First-principles data

r²SCAN+rVV10 predicts that O₂Sc₂Sn (No. 139) has a formation energy of -2.73 eV/atom.